TiMo2Si6 in C222 | r²SCAN+SOC | formation energy -0.47 eV per atom
ZnMg4O5 in No. 87 | LDA (remark: doubtful: it includes the strain energy of another functional's geometry) | formation energy -2.83 eV per atom
CuCo3 in No. 123 | LDA | formation energy 0.10 eV per atom
CuLuOS in No. 67 | PBEsol | formation energy -1.99 eV per atom
SnGeSb2S5 in No. 160 | r²SCAN+rVV10 | formation energy -0.31 eV per atom
Pb3S2Se in No. 139 | WC (remark: doubtful: it includes the strain energy of another functional's geometry) | formation energy -0.63 eV per atom
Hg3Cd4MgTe8 in No. 156 | r2SCAN | formation energy -0.48 eV per atom
TaZrHf2N4 in No. 156 | PBEsol | formation energy -1.70 eV per atom
CuPdSr2As2 in No. 187 | BLYP | formation energy -0.97 eV per atom
Rb3ScBr6 in R-3 | PBEsol | formation energy -1.90 eV per atom
Sr4SSe3 in No. 166 | rev-vdW-DF2 (remark: doubtful: it includes the strain energy of another functional's geometry) | formation energy -2.18 eV per atom
AlCo3Mn2 in No. 65 | HSE06 (remark: doubtful) | formation energy -0.20 eV per atom
La2SeSO6Cl2 in Pm | LDA | formation energy -2.37 eV per atom
Ga3Al2N4P in R3m | OFR2 | formation energy -0.78 eV per atom
TaNaSe2 in No. 187 | HSE06 (remark: doubtful: it includes the strain energy of another functional's geometry) | formation energy -1.06 eV per atom
FeCrV2 in No. 225 | SevenNet-0 (machine-learned potential) | formation energy -0.23 eV per atom
YMgAl in Imma | r2SCAN | formation energy -0.33 eV per atom
Cu2STe in No. 122 | LDA (remark: doubtful: it includes the strain energy of another functional's geometry) | formation energy -0.12 eV per atom
PbCu2Te3 in No. 44 | LDA | formation energy -0.05 eV per atom
Na8Se3S in No. 221 | optB88-vdW (remark: doubtful: it includes the strain energy of another functional's geometry) | formation energy -1.17 eV per atom
MgZnBaTe3 in No. 63 | r²SCAN+D3(BJ)-ATM (remark: doubtful: it includes the strain energy of another functional's geometry) | formation energy -1.05 eV per atom
Ga2Mo5Hf in No. 115 | HSE06 | formation energy -0.15 eV per atom
CuGe2Te3 in Imm2 | r2SCAN | formation energy 0.01 eV per atom
ZnPtTiMg in No. 216 | PBEsol | formation energy -0.58 eV per atom
W4Nb7Mo in I4/mmm | HSE06 | formation energy -0.04 eV per atom
chalcopyrite AlCuSe2 | SevenNet-0 (machine-learned potential) | formation energy -0.65 eV per atom
CsMgP in P4/nmm | r2SCAN | formation energy -0.78 eV per atom
SnTi2Ca2SiO10 in No. 5 | r²SCAN+D3(BJ)-ATM | formation energy -3.02 eV per atom
LiSr2AgSb2 in P-6m2 | r²SCAN+D4 | formation energy -0.99 eV per atom
Zn4HgTe4S in No. 82 | HSE06 | formation energy -0.59 eV per atom
InGa3Al2P6 in Cm | r²SCAN+SOC | formation energy -0.56 eV per atom
ScAlN2 in P4/nmm | SOGGA11 | formation energy -1.46 eV per atom